Calculated properties

triclinic Ca1 Co1 La2 O6 (space group P-1) / r2SCAN+U / magnetic moment per atom: 0.00 Bohr magnetons per atom
Li4GeSe4 (space group Cmcm) / r²SCAN / m_e*: 0.64 m_e
Ag4SF4 (space group C2/m) / r²SCAN / average atomic basin volume of silver from Bader analysis: 16.8 Å³ / average atomic basin volume of sulfur from Bader analysis: 17.7 Å³ / average atomic basin volume of fluorine from Bader analysis: 14.1 Å³
orthorhombic Al1 Au2 (space group Pnma) / r²SCAN / bare Drude plasma energy: 6.04 eV / lowest bare plasma energy over all polarisations: 4.92 eV / LSPR quality factor −ε′/ε″ (λ = 633 nm): 0.39 / absorptance averaged over the solar spectrum in the opaque limit: 31 % / luminous transmittance T_lum for a 10 nm thin film: 17 % / width of the energy range where the principal components of Re ε differ in sign: 0.00 eV
LaMgZn2Ga2 (space group P-3m1) / r²SCAN / real part of the dielectric constant at a wavelength of 633 nm: 4.0 / imaginary part of the relative permittivity at 633 nm: 28
orthorhombic Au1 La1 Se3 Sr1 (space group Cmcm) / r2SCAN+rVV10 / electron occupation of the 5d subshell per lanthanum atom: 1.9 / electron occupation of the 4f subshell per lanthanum atom: 0.2 / mean energy of the filled lanthanum 4f states measured from the valence band edge: -1.27 eV / electron occupation of the 5d subshell per gold atom: 9.6 / mean energy of the filled gold 5d states measured from the valence band edge: -3.71 eV / electron occupation of the 4p subshell per selenium atom: 4.9
pyrite-type osmium diselenide / r²SCAN / electric field gradient (EFG) V_zz at selenium nuclei: 23.5 ×10²¹ V/m² / EFG asymmetry parameter η at the Se site: 0.00
cubic Ca3 Ge4 Pd4 (space group I-43m) / r²SCAN / imaginary part of the interband dielectric function at 3 eV: 9.4 / imaginary part of the interband dielectric function at 5 eV: 5.4
rhombohedral As2 Ge3 Te6 (space group R3m) / HSE / calculated band gap including spin-orbit coupling: 0.00 eV
triclinic C2H6KO10P2V2 (space group P-1) / r2SCAN+U+rVV10 / E above hull: 135 meV atom⁻¹ / crystal density: 2.53 g/cm³
tetragonal O1 Sc1 Ta1 Zr2 (space group P4/mmm) / r²SCAN / imaginary part of the interband dielectric function at 0.5 eV: 50 / imaginary part of the interband dielectric function at 0.75 eV: 36 / imaginary part of the interband dielectric function at 1 eV: 34 / imaginary part of the interband dielectric function at 1.25 eV: 32 / imaginary part of the interband dielectric function at 1.5 eV: 29 / imaginary part of the interband dielectric function at 2 eV: 24
orthorhombic Ag1 Ga4 Pd1 (space group Fddd) / r²SCAN / width of the energy range where the principal components of Re ε differ in sign: 0.00 eV / avg. Im ε_inter for λ from 800 to 2500 nm: 25